First-principles data

* ZrHf$_{3}$S$_{8}$ [R$\bar{3}$m, No. 166]: LDA (remark: doubtful: it includes the strain energy of another functional's geometry) alloy formation enthalpy from the R$\bar{3}$m parent compounds HfS$_{2}$ and ZrS$_{2}$ 0.530 meV/atom